First-principles data

Within DFT-LDA, SrMgGe4 (P6/mmm) is found to have a formation energy of -0.26 eV per atom.
YTiNbIr2 (I-4m2) was studied in r²SCAN, where its formation energy equals -0.81 eV per atom.
Within PET-OMat-S (machine-learned potential), Cr2Mn (C2/m) (+3% biaxial strain in the (010) plane) is found to have a volume of 12.0 Å³ per atom.
Ir4Mg3Si (I4/mmm, no. 139) was studied in HSE, where its bulk modulus equals 195 GPa.